DFT results

Q: What does LDA give for monoclinic Ge3S2I2 (C2/m, No. 12)?
A: The computed band gap is 0.8 eV.

Task: estimate the HSE result for a thin film exposing the (100) face of Co3Ga (about 7 Å thick).
Answer: work function 4.2 eV

Task: estimate the HISS+SOC result for the point defect V_Te^{×} in monoclinic Pb5SSe2Te2 (C2/m, No. 12) (30-atom cell).
Answer: computed widest gap near the Fermi level 0.327 eV and computed gap between filled and empty levels 0.267 eV

Q: What does HSE give for the (10-10) surface of YPd2Si (P63/mmc) (14.7 Å film)?
A: The computed band gap is 0.0 eV.

Q: What does B1WC give for the point defect V_Sb^{×} (site 3 of 3) in trigonal GaAl3AsSb3 (P3m1, No. 156) (32-atom cell)?
A: The net spin moment of the cell is 1 μB and the largest spin moment on one atom is 0.064 μB.

Task: estimate the HSE result for As substituting for C (site 2 of 7) in Sn2Si6C7Ge (Cm) (1 in 14) (remark: doubtful: the cell isn't fully relaxed).
Answer: substitution energy 3.1 eV

Q: What does GGA-PBEsol give for the (101) surface plane of tetragonal Ta5Ga3 (I4/mcm, No. 140) (11.3 Å film)?
A: The surface energy is 2.5 J/m2.

Q: What does GGA-PBEsol give for BaMoWO6 (P312) (remark: doubtful: the cell and its end members may not have kept one structure)?
A: The energy of mixing from BaW2O6 and BaMo2O6 in the P-31m structure is -34.74 meV/atom.

Q: What does GGA-PBEsol give for the point defect V_Li^{×} in orthorhombic Li2MgI4 (Cmmm, No. 65) (42-atom cell, from the pure elements)?
A: The formation energy is 3.2 eV.

Q: What does GGA-PBEsol give for the (100) surface plane of tetragonal Zr4RhGe (I422, No. 97) (9.8 Å film)?
A: The density of states within about 0.2 eV of the Fermi level is 1.143 states/eV per atom.

Task: estimate the HSEsol result for the point defect Cl_Te in orthorhombic TiTe (Pnma, No. 62) (1 in 16).
Answer: density of states within about 0.4 eV of the Fermi level 0.424 states/eV per atom

Q: What does mBEEF give for the (100) surface of HfTaAu (P4/nmm) (6.9 Å film)?
A: The density of states within about 0.2 eV of the Fermi level is 1.055 states/eV per atom.